DFT results

We ran HSE12s on the (101) surface of ZrV2Ga4 in I4/mmm (8.0 Å film) and found that its electron work function is 4.61 eV.